Simulation summary

Compound, Method, Remark, Activation barrier from the adsorbed reactant [eV]
COH* → CO* + H* on Mo(111), r2SCAN+rVV10//rev-vdW-DF2, the same calculation in rev-vdW-DF2 missed its lab check, 0.42